Calculated properties

DFT-r2SCAN gives Zr on C's site in Si2CN4 (Aea2) a nearest-neighbour distance d_NN of Zr (neighbour: N), charge +2 of 1.84 Å, a zirconium displacement from the lattice site in the +2 charge state of 1.94 Å, a nearest-neighbour distance d_NN of Zr (neighbour: N), charge +1 of 1.90 Å, a zirconium displacement from the lattice site in the +1 charge state of 1.58 Å, a nearest-neighbour distance d_NN of Zr (neighbour: N), charge 0 of 1.88 Å and a zirconium displacement from the lattice site in the 0 charge state of 1.51 Å.